At the optPBE-vdW level, CdTa₄C₂As (space group Amm2) shows a near-Fermi-level density of states (DOS, window half-width ≈ 0.4 eV) of 0.342 states/eV per atom.
At the rev-vdW-DF2 level, Li substituting for Cu (6-fold site) in Ni3Cu3S8 (space group R-3m) (1 in 6) shows a near-Fermi-level density of states (DOS, window half-width ≈ 0.4 eV) of 0.642 states/eV per atom.